First-principles data

Crystal, Space group, Case, Method, Result
In2SeS, "R3m, no. 160", "ε_biax = +1.5% in the (0001) plane, all other strains zero", PBE+D3(BJ), strain energy 3.457 meV per atom; mean in-plane stress σ∥ (positive = tensile) 1.300 GPa
CuFeSe2, "P-42m, no. 111", +1.5% (001) biaxial strain, SevenNet-0 (machine-learned potential), strain energy 0.970 meV per atom; mean in-plane stress σ∥ (positive = tensile) 0.492 GPa
Zn2STe, "R3m, no. 160", -1.6% (0001) biaxial strain, PBE+D3, strain energy 4.423 meV per atom; mean in-plane stress σ∥ (positive = tensile) -1.851 GPa
LiAg3Cl2Br2, "P4mm, no. 99", "ε_[100] = +1%, uniaxial", GFN1-xTB (tight binding), strain energy 0.134 meV per atom; uniaxial stress σ (positive in tension) 0.191 GPa
InGaSSe, P-6m2, -1% uniaxial strain along [0001], SevenNet-0+D3(BJ) (machine-learned potential), strain energy 0.255 meV per atom; uniaxial stress σ (positive in tension) -0.326 GPa
LiYAgP2, "Pmmm, no. 47", "ε_[010] = +2%, uniaxial", PET-MAD-S 1.6 (machine-learned potential), strain energy 1.095 meV per atom; uniaxial stress σ (positive in tension) 0.842 GPa
RbF, "Fm-3m, no. 225", "ε_[110] = +2%, uniaxial", LDA, strain energy 0.679 meV per atom; uniaxial stress σ (positive in tension) 0.654 GPa
BiSb3Se4Te2, Pm, "+3% biaxial strain in the (001) plane, other dimensions held", MACE-MPA-0+D3(BJ) (machine-learned potential), strain energy 14.12 meV per atom; mean in-plane stress σ∥ (positive = tensile) 2.466 GPa